Relaxed structures from a DFT study of interstitial W in Ga7AlAs8 (F-43m)

They can include metastable forms and reference structures, such as a clean host or a free molecule. Learned potentials proposed many of the starting structures, and made any amorphous part.

A periodic cell (Al8As64Ga56W, charge +2, atomic moments summing to 1.6 μB), relaxed in r2SCAN:
129
Lattice="-11.3396 0 11.3396 0 11.3396 11.3396 -11.3396 11.3396 0" pbc="T T T"
Ga -0.007 0.004 0.006
As -1.415 1.426 1.414
As -4.246 4.252 1.418
As -7.077 7.081 1.412
As -9.929 9.91 1.407
Ga -2.833 0.012 2.833
Ga -5.666 2.836 2.829
Ga -8.488 5.661 2.833
Ga -11.325 8.519 2.86
Ga -8.539 11.302 2.863
As -4.248 1.424 4.248
As -7.075 4.253 4.249
As -1.417 4.252 4.246
As -9.908 7.084 4.246
As -4.248 7.08 4.249
As -12.751 9.94 4.249
As -7.07 9.919 4.247
As -9.918 12.769 4.25
Ga -5.661 0.009 5.661
Ga -8.487 2.836 5.659
Ga -2.829 2.836 5.666
Ga -11.322 5.696 5.687
Al -5.663 5.669 5.664
Ga -14.138 8.532 5.696
Ga -8.493 8.506 5.677
Al -11.331 11.35 5.674
Ga -5.677 11.35 5.676
Ga -8.486 14.156 5.68
As -7.08 1.417 7.082
As -9.91 4.25 7.078
As -4.249 4.253 7.075
As -12.733 7.106 7.086
As -7.078 7.084 7.078
As -1.413 7.08 7.079
As -15.593 9.93 7.086
As -9.916 9.926 7.078
As -4.247 9.918 7.071
As -7.09 12.742 7.09
As -12.753 12.758 7.079
As -9.916 15.59 7.074
Ga -8.494 0.001 8.495
Ga -5.658 2.837 8.489
Ga -11.314 2.86 8.527
Ga -14.151 5.698 8.483
Ga -8.496 5.681 8.498
Ga -2.833 5.661 8.49
Ga -16.997 8.52 8.518
Ga -11.316 8.519 8.51
Ga -5.677 8.506 8.494
Ga -14.162 11.343 8.497
Ga -8.509 11.326 8.509
Ga -2.863 11.303 8.537
Ga -11.335 14.164 8.494
Ga -5.679 14.157 8.484
Ga -8.534 16.988 8.533
Ga -11.341 19.831 8.498
As -9.921 1.407 9.92
As -12.761 4.26 9.915
As -7.077 4.25 9.913
As -15.589 7.083 9.915
As -9.917 7.086 9.917
As -4.247 7.084 9.909
As -18.433 9.919 9.922
As -12.751 9.922 9.914
As -7.078 9.926 9.916
As -1.409 9.91 9.929
As -15.593 12.753 9.91
As -9.914 12.758 9.915
As -4.25 12.77 9.917
As -12.757 15.59 9.913
As -7.073 15.591 9.914
As -9.935 18.424 9.935
Ga -14.172 2.842 11.338
Ga -8.528 2.86 11.312
Ga -16.998 5.663 11.339
Al -11.335 5.681 11.335
Ga -5.686 5.695 11.327
Ga -14.158 8.501 11.334
Ga -8.511 8.519 11.317
Ga -2.861 8.519 11.327
Al -16.984 11.31 11.312
Ga -11.317 11.324 11.318
Al -5.675 11.35 11.33
Ga -14.142 14.133 11.315
Ga -8.493 14.164 11.334
Al -11.329 16.978 11.33
Ga -8.497 19.831 11.341
As -7.088 7.106 12.734
As -18.508 12.67 12.685
As -12.734 12.739 12.735
As -15.607 15.552 12.739
As -12.719 18.461 12.72
As -9.916 4.26 12.761
As -12.751 7.085 12.751
As -15.587 9.917 12.755
As -9.914 9.922 12.752
As -4.25 9.94 12.751
As -7.08 12.758 12.753
As -9.911 15.589 12.757
Ga -17.118 14.058 14.021
Ga -5.696 8.532 14.137
Ga -14.144 11.336 14.144
Ga -11.311 14.13 14.141
Ga -14.108 17.121 14.12
Ga -11.338 2.842 14.171
Ga -14.169 5.672 14.169
Ga -8.486 5.699 14.151
Ga -16.996 8.493 14.17
Ga -11.335 8.501 14.159
Ga -8.495 11.342 14.162
As -9.916 7.083 15.59
As -12.755 9.918 15.588
As -7.085 9.929 15.594
As -15.578 12.794 15.575
As -9.908 12.751 15.594
As -18.369 15.598 15.588
W -15.559 15.593 15.558
As -12.729 15.553 15.605
As -15.631 18.481 15.631
Ga -11.34 5.664 16.999
Ga -14.17 8.493 16.997
Ga -8.519 8.521 16.998
Al -11.311 11.31 16.985
Ga -14.017 14.062 17.11
Al -17.077 17.154 17.071
As -9.922 9.92 18.435
As -15.589 15.599 18.364
As -12.687 12.672 18.505
As -18.491 18.466 18.49

A periodic cell (Al8As64Ga56W), relaxed in r2SCAN:
129
Lattice="-11.3396 0 11.3396 0 11.3396 11.3396 -11.3396 11.3396 0" pbc="T T T"
As -1.412 1.42 1.412
As -4.249 4.258 1.41
As -7.081 7.089 1.408
As -9.919 9.926 1.415
Ga -2.831 0 2.831
Ga -5.664 2.836 2.829
Ga -11.326 8.522 2.853
Ga -8.513 11.334 2.852
As -4.25 1.417 4.25
As -7.08 4.255 4.246
As -1.409 4.258 4.249
As -4.247 7.088 4.247
As -7.077 9.92 4.25
As -9.913 7.084 4.25
As -12.76 9.926 4.257
As -9.919 12.767 4.257
Ga -2.829 2.837 5.664
Ga -11.34 5.676 5.669
Al -5.661 5.669 5.661
Ga -8.495 8.502 5.664
Al -11.335 11.343 5.665
As -7.081 1.416 7.081
As -9.909 4.259 7.076
As -4.246 4.255 7.08
As -12.739 7.094 7.085
As -7.076 7.085 7.076
As -1.407 7.089 7.081
As -15.584 9.917 7.08
As -9.916 9.923 7.074
As -4.25 9.919 7.077
As -7.087 12.746 7.087
As -12.749 12.758 7.077
As -9.908 15.593 7.08
Ga -8.501 0.005 8.5
Ga -11.324 2.863 8.512
Ga -8.494 5.675 8.495
Ga -17.008 8.525 8.518
Ga -11.321 8.508 8.501
Ga -5.665 8.502 8.495
Ga -14.167 11.338 8.489
Ga -8.501 11.328 8.502
Ga -2.853 11.334 8.513
Ga -16.999 14.173 8.497
Ga -11.329 14.177 8.49
Ga -14.166 17.007 8.497
Ga -8.518 17.019 8.518
As -9.919 1.425 9.918
As -12.758 4.265 9.918
As -7.076 4.259 9.91
As -15.583 7.086 9.908
As -9.916 7.082 9.917
As -4.25 7.084 9.913
As -18.422 9.945 9.933
As -12.753 9.917 9.909
As -7.073 9.922 9.917
As -1.416 9.927 9.918
As -15.58 12.753 9.91
As -9.91 12.761 9.911
As -4.257 12.767 9.92
As -12.746 15.588 9.911
As -7.079 15.593 9.908
As -9.936 18.433 9.935
Ga -11.336 0.005 11.336
Ga -14.169 2.84 11.332
Ga -8.513 2.862 11.324
Al -11.334 5.672 11.335
Ga -5.668 5.675 11.339
Ga -19.839 8.51 11.335
Ga -14.168 8.497 11.329
Ga -8.499 8.507 11.323
Ga -2.854 8.522 11.325
Al -16.987 11.345 11.336
Ga -11.315 11.321 11.316
Al -5.665 11.343 11.336
Ga -14.145 14.153 11.326
Ga -8.49 14.177 11.33
Al -11.337 16.997 11.336
As -12.748 7.086 12.748
As -7.083 7.092 12.741
As -15.579 9.919 12.745
As -18.46 12.739 12.729
As -12.728 12.737 12.729
As -7.077 12.758 12.749
As -15.57 15.58 12.703
As -9.912 15.588 12.746
As -12.731 18.469 12.73
As -9.917 4.265 12.758
As -9.908 9.916 12.753
As -4.257 9.926 12.76
Ga -14.145 11.334 14.146
Ga -17.044 14.108 14.099
Ga -11.326 14.153 14.146
Ga -14.101 17.055 14.101
Ga -11.331 2.84 14.169
Ga -14.167 5.673 14.167
Ga -16.999 8.506 14.164
Ga -11.329 8.496 14.168
Ga -8.489 11.338 14.167
Ga -19.815 17.015 14.167
Ga -8.498 17.007 14.166
Ga -17.008 19.824 14.168
As -9.908 7.086 15.584
As -12.745 9.918 15.579
As -7.079 9.917 15.584
As -15.572 12.71 15.572
As -9.91 12.753 15.58
As -18.407 15.636 15.629
W -15.56 15.566 15.561
As -12.702 15.581 15.571
As -15.627 18.417 15.628
Ga -14.164 8.505 16.999
Ga -8.519 8.526 17.008
Ga -17.008 11.348 17.008
Al -11.337 11.345 16.987
Ga -14.1 14.108 17.046
Ga -19.815 14.175 17.008
Ga -8.497 14.173 16.999
Ga -22.665 17.012 17.003
Ga -14.167 19.824 17.009
Ga -17.004 22.673 17.004
Al -17.074 17.083 17.073
As -9.934 9.945 18.421
As -15.629 15.637 18.407
As -12.729 12.739 18.461
As -18.468 18.478 18.468
Ga -11.335 8.511 19.838
Ga -17.008 14.176 19.815
Ga -14.166 17.015 19.815
Ga -17.003 17.012 22.665

A periodic cell (Al8As64Ga56W, charge +1, atomic moments summing to 0.8 μB), relaxed in r2SCAN:
129
Lattice="-11.3396 0 11.3396 0 11.3396 11.3396 -11.3396 11.3396 0" pbc="T T T"
Ga -0.001 -0.001 0.001
As -1.414 1.415 1.413
As -4.249 4.256 1.416
As -7.084 7.091 1.411
As -9.93 9.912 1.415
Ga -2.835 0.002 2.835
Ga -5.666 2.837 2.834
Ga -8.492 5.668 2.834
Ga -11.331 8.512 2.859
Ga -8.534 11.315 2.86
As -1.416 4.256 4.249
As -4.253 1.416 4.253
As -7.08 4.254 4.252
As -9.912 7.084 4.256
As -4.251 7.09 4.251
As -12.759 9.927 4.255
As -7.068 9.932 4.251
As -9.926 12.766 4.255
Ga -8.493 2.834 5.664
Ga -2.834 2.837 5.665
Ga -11.331 5.684 5.689
Al -5.663 5.67 5.663
Ga -14.155 8.502 5.685
Ga -8.49 8.51 5.671
Al -11.339 11.344 5.67
Ga -8.499 14.165 5.684
As -7.085 1.411 7.085
As -9.911 4.252 7.084
As -4.251 4.254 7.08
As -12.738 7.1 7.094
As -7.078 7.086 7.077
As -1.411 7.091 7.084
As -15.591 9.917 7.083
As -9.919 9.925 7.076
As -4.252 9.932 7.067
As -7.096 12.75 7.095
As -12.757 12.758 7.078
As -9.92 15.597 7.082
Ga -5.664 2.834 8.493
Ga -11.318 2.855 8.524
Ga -14.153 5.681 8.49
Ga -8.496 5.678 8.496
Ga -2.834 5.669 8.493
Ga -17.005 8.511 8.512
Ga -11.32 8.516 8.511
Ga -5.671 8.511 8.49
Ga -14.17 11.34 8.492
Ga -8.51 11.327 8.51
Ga -2.861 11.314 8.534
Ga -11.337 14.171 8.491
Ga -5.684 14.165 8.496
Ga -8.522 17.007 8.522
As -9.919 1.412 9.92
As -12.757 4.257 9.922
As -7.084 4.253 9.911
As -15.585 7.084 9.914
As -9.92 7.08 9.919
As -4.257 7.084 9.911
As -18.421 9.928 9.925
As -12.76 9.92 9.915
As -7.077 9.925 9.918
As -1.416 9.911 9.93
As -15.586 12.757 9.91
As -9.916 12.763 9.916
As -4.255 12.767 9.925
As -12.752 15.593 9.907
As -7.081 15.596 9.919
As -9.936 18.427 9.935
Ga -14.171 2.839 11.341
Ga -8.524 2.856 11.318
Ga -17.001 5.672 11.337
Al -11.34 5.675 11.339
Ga -5.69 5.685 11.331
Ga -19.84 8.504 11.334
Ga -14.17 8.504 11.341
Ga -8.512 8.516 11.319
Ga -2.859 8.511 11.331
Al -16.982 11.327 11.321
Ga -11.319 11.322 11.319
Al -5.67 11.344 11.338
Ga -14.141 14.151 11.316
Ga -8.491 14.171 11.336
Al -11.333 16.986 11.332
As -7.095 7.1 12.738
As -18.49 12.693 12.704
As -12.729 12.746 12.729
As -15.597 15.564 12.706
As -12.73 18.453 12.73
As -9.923 4.257 12.755
As -12.754 7.087 12.754
As -15.582 9.933 12.762
As -9.915 9.92 12.76
As -4.255 9.927 12.759
As -7.078 12.757 12.756
As -9.907 15.592 12.751
Ga -17.133 14.137 14.025
Ga -11.317 14.151 14.141
Ga -14.115 17.072 14.113
Ga -11.341 2.839 14.171
Ga -14.173 5.675 14.172
Ga -8.493 5.682 14.152
Ga -17 8.506 14.168
Ga -11.342 8.504 14.17
Ga -5.685 8.503 14.153
Ga -8.492 11.34 14.17
Ga -14.157 11.37 14.158
As -9.915 7.085 15.585
As -12.762 9.933 15.583
As -7.083 9.917 15.591
As -15.577 12.828 15.579
As -9.91 12.757 15.586
W -15.557 15.547 15.556
As -18.418 15.602 15.603
As -12.709 15.563 15.598
As -15.626 18.444 15.626
Ga -11.338 5.672 17.001
Ga -14.169 8.505 17
Ga -8.512 8.51 17.006
Al -11.32 11.326 16.983
Ga -17.006 11.38 17.005
Ga -17.006 22.676 17.005
Ga -14.023 14.133 17.133
Al -17.062 17.069 17.058
As -9.924 9.928 18.422
As -15.602 15.6 18.413
As -12.703 12.69 18.492
As -18.461 18.449 18.462
Ga -11.334 8.504 19.841
Ga -19.839 22.675 19.84

A periodic cell (Al8As64Ga56W, charge +3, atomic moments summing to 2.4 μB), relaxed in r2SCAN:
129
Lattice="-11.3396 0 11.3396 0 11.3396 11.3396 -11.3396 11.3396 0" pbc="T T T"
Ga -0.009 0.006 0.01
Ga -2.837 2.838 0.008
Ga -5.662 5.661 0.011
Ga -8.495 8.493 0.005
As -1.421 1.419 1.421
As -4.249 4.249 1.423
As -7.082 7.08 1.418
As -9.921 9.921 1.408
Ga -2.839 0.007 2.839
Ga -5.669 2.834 2.836
Ga -0.008 2.838 2.837
Ga -8.488 5.659 2.838
Ga -2.834 5.669 2.834
Ga -5.66 8.487 2.836
Ga -11.312 8.534 2.867
Ga -8.534 11.311 2.867
As -1.423 4.249 4.249
As -9.913 7.08 4.247
As -7.079 9.912 4.246
As -4.251 1.421 4.25
As -7.078 4.251 4.253
As -4.252 7.077 4.252
As -12.763 9.927 4.253
As -9.927 12.763 4.253
Ga -5.663 0.008 5.662
Ga -8.488 2.835 5.661
Ga -2.836 2.835 5.668
Ga -11.322 5.701 5.702
Al -5.667 5.667 5.666
Ga -0.01 5.661 5.661
Ga -14.143 8.51 5.702
Ga -8.501 8.501 5.684
Ga -2.836 8.487 5.66
Al -11.34 11.341 5.682
Ga -5.702 11.321 5.702
Ga -8.509 14.142 5.702
As -7.082 1.416 7.082
As -9.913 4.246 7.081
As -4.253 4.251 7.077
As -12.737 7.101 7.1
As -7.081 7.082 7.08
As -1.417 7.08 7.082
As -15.595 9.924 7.082
As -9.921 9.921 7.083
As -4.246 9.912 7.079
As -7.101 12.736 7.101
As -12.757 12.759 7.08
As -9.925 15.594 7.08
Ga -8.495 0.003 8.495
Ga -5.661 2.836 8.488
Ga -11.311 2.865 8.536
Ga -14.141 5.703 8.512
Ga -8.5 5.685 8.499
Ga -2.838 5.659 8.488
Ga -16.989 8.532 8.533
Ga -11.318 8.52 8.519
Ga -5.685 8.5 8.5
Ga -0.005 8.493 8.495
Ga -14.159 11.341 8.497
Ga -8.52 11.318 8.52
Ga -2.867 11.311 8.535
Ga -5.702 14.142 8.51
Ga -11.34 14.159 8.499
Ga -8.533 16.987 8.533
As -9.922 1.404 9.922
As -7.081 4.246 9.912
As -12.762 4.253 9.927
As -15.596 7.081 9.925
As -9.92 7.084 9.92
As -4.248 7.08 9.912
As -18.436 9.926 9.928
As -12.757 9.92 9.918
As -7.084 9.921 9.921
As -1.408 9.921 9.921
As -15.594 12.758 9.913
As -9.92 12.756 9.92
As -4.253 12.763 9.927
As -12.759 15.594 9.913
As -7.08 15.595 9.925
As -9.927 18.434 9.927
Ga -8.535 2.865 11.31
Al -11.34 5.684 11.34
Ga -5.702 5.701 11.321
Ga -14.159 8.499 11.34
Ga -8.519 8.52 11.318
Ga -2.867 8.534 11.311
Al -16.978 11.312 11.311
Ga -11.318 11.318 11.318
Al -5.683 11.341 11.34
Ga -14.134 14.133 11.316
Ga -8.499 14.16 11.34
Al -11.313 16.978 11.312
As -7.1 7.1 12.737
As -18.503 12.679 12.679
As -12.736 12.736 12.736
As -12.68 18.502 12.68
As -9.927 4.253 12.761
As -12.758 7.082 12.757
As -15.594 9.913 12.758
As -9.918 9.92 12.757
As -4.253 9.927 12.762
As -7.081 12.759 12.756
As -15.587 15.586 12.764
As -9.913 15.594 12.759
Ga -17.132 14.046 14.049
Ga -14.049 17.131 14.049
Ga -8.512 5.703 14.141
Ga -5.702 8.511 14.142
Ga -14.132 11.314 14.132
Ga -11.316 14.133 14.133
Ga -11.34 8.498 14.158
Ga -8.498 11.342 14.159
As -9.925 7.081 15.596
As -12.758 9.913 15.594
As -7.082 9.924 15.595
As -15.586 12.761 15.586
As -9.914 12.758 15.594
As -18.391 15.603 15.601
W -15.572 15.568 15.572
As -12.763 15.586 15.586
As -15.603 18.388 15.602
Ga -8.533 8.533 16.99
Al -11.312 11.312 16.978
Ga -14.048 14.047 17.132
Al -17.126 17.125 17.126
As -9.928 9.926 18.436
As -15.601 15.603 18.391
As -12.68 12.679 18.503
As -18.502 18.501 18.502

A periodic cell (Al8As64Ga56W, charge +2, atomic moments summing to 1.6 μB), relaxed in r2SCAN:
129
Lattice="-11.3396 0 11.3396 0 11.3396 11.3396 -11.3396 11.3396 0" pbc="T T T"
Ga -5.659 5.683 0.023
As -1.411 1.417 1.414
As -4.241 4.254 1.413
As -7.086 7.096 1.416
As -9.92 9.928 1.412
Ga -11.337 8.515 2.827
Ga -14.164 11.339 2.827
Ga -5.645 2.871 2.867
Ga -8.472 5.683 2.862
As -4.24 1.417 4.25
As -1.413 4.252 4.247
As -9.92 7.095 4.246
As -4.246 7.094 4.247
As -7.086 9.927 4.249
As -9.917 12.76 4.242
As -7.069 4.269 4.261
As -12.748 9.928 4.25
Ga -8.483 2.852 5.647
Ga -2.833 2.851 5.667
Ga -11.31 5.697 5.694
Al -5.657 5.692 5.672
Ga -14.164 8.512 5.658
Ga -8.493 8.51 5.667
Ga -2.837 8.501 5.67
Ga -16.983 11.367 5.694
Al -11.334 11.353 5.656
As -7.09 1.423 7.084
As -9.915 4.245 7.081
As -4.254 4.264 7.076
As -12.767 7.083 7.087
As -7.081 7.092 7.081
As -1.417 7.092 7.082
As -15.595 9.909 7.085
As -9.927 9.928 7.072
As -4.248 9.922 7.079
As -12.757 12.757 7.076
As -7.086 12.758 7.078
As -9.922 15.593 7.074
Ga -8.505 0.002 8.504
Ga -11.334 2.834 8.505
Ga -5.664 2.853 8.499
Ga -14.168 5.652 8.513
Ga -8.489 5.674 8.5
Ga -2.841 5.679 8.488
Ga -17.022 8.51 8.515
Ga -11.311 8.478 8.475
Ga -5.659 8.5 8.49
Ga -8.467 11.301 8.482
Ga -14.203 11.367 8.474
Ga -11.377 14.211 8.481
Ga -5.656 14.152 8.495
Ga -8.531 17.024 8.492
As -9.917 1.419 9.919
As -12.742 4.251 9.928
As -7.084 4.256 9.92
As -15.6 7.076 9.912
As -9.914 7.091 9.925
As -4.247 7.091 9.911
As -12.835 9.846 9.85
As -18.425 9.935 9.927
As -7.069 9.918 9.913
As -1.415 9.927 9.92
As -9.944 12.733 9.879
As -15.587 12.764 9.923
As -4.241 12.757 9.92
As -12.761 15.609 9.912
As -7.062 15.624 9.893
As -9.923 18.437 9.92
Ga -11.435 11.243 11.167
Ga -11.335 0.005 11.335
Ga -14.163 2.833 11.337
Ga -8.503 2.838 11.337
Al -11.332 5.675 11.338
Ga -5.665 5.676 11.322
Ga -19.844 8.515 11.336
Ga -8.481 8.52 11.318
Ga -2.832 8.509 11.327
Al -5.648 11.315 11.307
Al -17.01 11.354 11.338
Ga -14.155 14.194 11.318
Ga -8.427 14.23 11.271
Al -11.37 17.033 11.31
Ga -14.21 8.474 11.367
As -9.923 4.255 12.747
As -4.247 9.925 12.75
As -15.589 15.587 12.748
As -12.748 7.091 12.754
As -7.091 7.088 12.752
As -15.593 9.937 12.751
As -9.932 9.973 12.753
As -7.032 12.73 12.778
As -18.427 12.76 12.752
As -12.701 12.755 12.761
W -9.915 12.762 12.756
As -9.955 15.628 12.776
As -12.756 18.436 12.754
Ga -14.202 17.039 14.146
Ga -16.979 19.819 14.147
Ga -11.333 2.838 14.167
Ga -14.167 5.676 14.181
Ga -8.505 5.662 14.165
Ga -17.003 8.515 14.181
Ga -11.361 8.515 14.19
Ga -19.841 11.344 14.168
Ga -14.162 11.318 14.19
Ga -17.013 14.175 14.166
Ga -8.331 11.24 14.253
Ga -11.447 14.345 14.269
As -9.93 12.761 15.532
As -9.92 7.09 15.578
As -12.757 9.92 15.6
As -15.587 12.757 15.577
As -18.426 15.591 15.584
As -15.592 18.425 15.601
As -7.021 9.847 15.668
As -12.837 15.664 15.67
Ga -11.348 5.677 17
Ga -17.002 11.334 17.001
Al -11.355 11.333 16.992
Ga -14.209 14.148 17.045
Ga -19.844 14.174 16.995
Al -17.019 17.004 17.002
Ga -19.873 19.813 17.044
As -9.928 9.938 18.416
As -12.744 12.757 18.421
As -15.607 15.599 18.432
As -18.421 18.417 18.435
Ga -11.347 8.515 19.838
Ga -14.167 11.334 19.836

A periodic cell (Al4As32Ga28W), relaxed in r2SCAN:
65
Lattice="0 11.3396 0 -11.3396 0 0 0 0 11.3396" pbc="T T T"
Al -5.636 0.014 0.001
Ga -8.477 2.843 0.01
Ga -2.81 2.841 0.002
Al -11.317 5.675 0.001
Ga -5.67 5.654 0.025
Ga -2.808 8.511 0.008
Ga -11.336 11.314 0.025
As -7.067 1.416 1.417
As -1.403 1.416 1.425
As -4.233 4.246 1.427
As -9.905 4.257 1.415
As -7.073 7.092 1.421
As -1.395 7.086 1.417
As -9.895 9.914 1.419
As -4.235 9.924 1.416
Ga -8.506 0.014 2.838
Ga -11.325 2.843 2.833
Ga -5.668 2.839 2.837
Ga -8.48 5.663 2.832
Ga -2.811 5.67 2.834
Ga -11.33 8.511 2.832
Ga -5.643 8.492 2.838
Ga -2.814 11.324 2.835
As -9.918 1.428 4.247
As -4.22 1.433 4.242
As -9.943 7.048 4.238
As -4.228 7.08 4.247
As -7.067 9.931 4.216
As -7.067 4.26 4.26
As -1.403 4.251 4.261
As -1.396 9.924 4.258
Ga -5.608 0.048 5.63
Ga -8.539 8.453 5.58
Al -11.319 0.016 5.658
Ga -8.507 2.839 5.66
Ga -2.816 2.839 5.69
Ga -11.337 5.654 5.703
Al -5.636 5.677 5.661
Ga -2.82 8.49 5.662
As -1.397 1.415 7.09
As -7.065 1.464 7.084
As -9.896 4.257 7.101
As -4.235 4.261 7.091
As -7.035 7.075 7.069
As -1.397 7.096 7.096
W -7.072 9.931 7.088
As -4.197 9.928 7.089
As -9.92 9.953 7.058
Ga -2.82 0.013 8.527
Ga -11.329 2.841 8.501
Ga -5.642 2.839 8.526
Ga -8.48 5.699 8.509
Ga -2.806 5.664 8.502
Ga -11.294 8.513 8.503
Ga -8.536 0.096 8.561
Ga -5.557 8.452 8.565
As -4.229 1.428 9.937
As -7.071 4.258 9.924
As -1.391 4.258 9.928
As -9.906 7.089 9.927
As -7.034 9.945 9.941
As -1.396 9.92 9.921
As -9.941 1.437 9.966
As -4.211 7.046 9.966
Ga -8.479 8.505 11.317

A periodic cell (Al4As32Ga28W, charge +3, net moment 3 μB), relaxed in HSE06:
65
Lattice="0 11.3396 0 -11.3396 0 0 0 0 11.3396" pbc="T T T"
Ga -5.69 5.694 0.003
As -7.18 1.33 1.341
As -1.324 7.181 1.324
As -1.398 1.407 1.399
As -4.244 4.243 1.447
As -9.912 4.258 1.434
As -7.094 7.104 1.394
As -9.917 9.923 1.409
As -4.25 9.917 1.433
Ga -5.797 2.7 2.688
Ga -2.695 5.821 2.698
Ga -2.798 -0.001 2.798
Ga -11.328 2.803 2.802
Ga -8.485 5.701 2.805
Ga -5.691 8.491 2.809
Ga -11.302 8.535 2.857
Ga -8.537 11.308 2.87
As -4.245 1.441 4.246
W -4.235 4.231 4.234
As -1.445 4.242 4.245
As -9.924 1.428 4.266
As -7.034 4.26 4.259
As -4.275 7.027 4.275
As -9.915 7.067 4.251
As -7.067 9.916 4.254
As -1.434 9.917 4.251
Ga -5.694 0.004 5.695
Ga -8.488 2.808 5.694
Ga -0.001 5.694 5.691
Ga -8.527 8.528 5.656
Ga -2.809 8.49 5.692
Al -11.323 11.309 5.655
Ga -2.687 2.702 5.798
Al -5.803 5.789 5.804
As -4.259 4.26 7.034
As -7.102 1.395 7.102
As -9.918 4.251 7.067
As -1.393 7.103 7.094
As -9.921 9.925 7.086
As -4.253 9.916 7.068
As -1.341 1.33 7.181
As -7.175 7.161 7.175
Ga -5.693 2.808 8.488
Ga -11.308 2.858 8.53
Ga -8.537 5.651 8.538
Ga -2.805 5.701 8.484
Ga -11.32 8.515 8.511
Ga -5.656 8.527 8.528
Ga -8.515 11.323 8.516
Ga -2.869 11.308 8.538
As -9.919 1.413 9.92
As -4.264 1.429 9.925
As -7.065 4.252 9.919
As -1.435 4.257 9.912
As -9.929 7.088 9.93
As -4.25 7.067 9.916
As -7.085 9.925 9.922
As -1.406 9.924 9.918
Ga -2.802 2.803 11.33
Ga -8.53 2.859 11.308
Al -11.314 5.641 11.313
Ga -8.511 8.515 11.321
Ga -2.856 8.535 11.302
Ga -11.325 11.332 11.327
Al -5.654 11.309 11.323

A periodic cell (Al4As32Ga28W, charge +2, net moment 2 μB), relaxed in HSE06:
65
Lattice="0 11.3396 0 -11.3396 0 0 0 0 11.3396" pbc="T T T"
As -7.185 1.322 1.354
As -1.397 1.414 1.398
As -4.267 4.221 1.396
As -9.903 4.258 1.432
As -7.088 7.103 1.395
As -1.381 7.125 1.381
As -9.926 9.914 1.417
As -4.244 9.93 1.428
Ga -5.769 2.719 2.651
Ga -2.812 0.025 2.813
Ga -11.317 2.803 2.807
Ga -8.463 5.688 2.82
Ga -2.77 5.766 2.775
Ga -5.69 8.51 2.806
Ga -11.323 8.513 2.853
Ga -8.542 11.3 2.88
As -4.245 1.476 4.245
W -4.229 4.253 4.229
As -9.904 7.073 4.249
As -1.427 9.93 4.245
As -9.92 1.424 4.272
As -1.39 4.221 4.267
As -7.003 4.255 4.254
As -4.298 7.107 4.299
As -7.068 9.921 4.262
Ga -5.677 0.025 5.678
Ga -8.47 2.822 5.676
Ga -11.327 5.693 5.687
Ga -8.517 8.521 5.667
Ga -2.805 8.51 5.691
Al -11.324 11.313 5.663
Ga -2.649 2.721 5.768
Al -5.765 5.824 5.765
As -4.254 4.256 7.003
As -7.096 1.402 7.096
As -9.912 4.246 7.067
As -1.393 7.103 7.088
As -9.922 9.922 7.091
As -4.261 9.921 7.069
As -1.354 1.323 7.185
As -7.174 7.135 7.175
Ga -5.676 2.822 8.47
Ga -11.311 2.85 8.523
Ga -8.545 5.643 8.546
Ga -2.819 5.688 8.463
Ga -11.325 8.509 8.516
Ga -5.666 8.521 8.518
Ga -8.511 11.328 8.511
Ga -2.879 11.3 8.544
As -9.921 1.409 9.921
As -4.27 1.426 9.921
As -7.066 4.246 9.913
As -1.433 4.257 9.905
As -9.942 7.079 9.943
As -4.248 7.072 9.905
As -7.09 9.922 9.922
As -1.415 9.914 9.926
Ga -2.807 2.804 11.32
Ga -8.522 2.851 11.311
Al -11.337 5.641 11.337
Ga -5.686 5.692 11.33
Ga -8.515 8.51 11.326
Ga -2.853 8.514 11.323
Ga -11.33 11.327 11.331
Al -5.662 11.313 11.324

A periodic cell (Al4As32Ga28W, charge +1, net moment 1 μB), relaxed in HSE06:
65
Lattice="0 11.3396 0 -11.3396 0 0 0 0 11.3396" pbc="T T T"
Ga -5.685 5.675 0.004
As -7.159 1.341 1.369
As -1.402 1.416 1.402
As -4.25 4.224 1.379
As -9.912 4.255 1.42
As -7.089 7.104 1.398
As -1.387 7.115 1.389
As -9.93 9.913 1.418
As -4.245 9.925 1.433
Ga -5.797 2.794 2.677
Ga -2.822 0.032 2.823
Ga -11.322 2.811 2.813
Ga -8.482 5.686 2.812
Ga -2.779 5.738 2.777
Ga -5.683 8.5 2.821
Ga -11.328 8.507 2.856
Ga -8.535 11.307 2.871
As -4.226 1.505 4.235
W -4.223 4.225 4.221
As -1.431 9.925 4.245
As -9.922 1.419 4.269
As -1.386 4.22 4.255
As -7.072 4.268 4.258
As -9.912 7.069 4.255
As -4.288 7.096 4.29
As -7.066 9.929 4.261
Ga -5.655 0.05 5.655
Ga -8.489 2.825 5.682
Al -5.738 5.734 5.73
Ga -0.006 5.674 5.684
Ga -8.501 8.506 5.664
Ga -2.82 8.502 5.683
Al -11.328 11.312 5.657
Ga -2.671 2.781 5.8
As -7.09 1.407 7.089
As -9.92 4.249 7.078
As -4.254 4.265 7.059
As -7.133 7.109 7.138
As -1.398 7.104 7.089
As -9.914 9.918 7.082
As -4.26 9.93 7.066
As -1.36 1.336 7.167
Ga -11.314 2.847 8.523
Ga -5.68 2.827 8.483
Ga -8.528 5.657 8.528
Ga -2.814 5.683 8.477
Ga -11.325 8.512 8.512
Ga -5.662 8.509 8.505
Ga -8.502 11.328 8.504
Ga -2.87 11.305 8.537
As -9.915 1.406 9.92
As -4.269 1.42 9.92
As -7.076 4.249 9.917
As -1.421 4.256 9.91
As -9.936 7.081 9.937
As -4.253 7.068 9.912
As -7.08 9.92 9.918
As -1.417 9.911 9.931
Ga -8.518 2.847 11.318
Ga -2.811 2.811 11.319
Al -11.335 5.646 11.335
Ga -8.512 8.512 11.326
Ga -2.855 8.505 11.33
Ga -11.334 11.333 11.334
Al -5.656 11.315 11.331
